DFT results

BaSrZn₂SiGa in No. 156, on the lattice of BaSrZn2SiSn / vdW-DF2 / DOS within ~0.2 eV of E_F 0.741 states/eV per atom
SnZn₂PtBa in No. 107 / PBEsol (remark: without LO-TO splitting) / highest phonon wavenumber at q = 0 (without LO–TO splitting) 172 cm^-1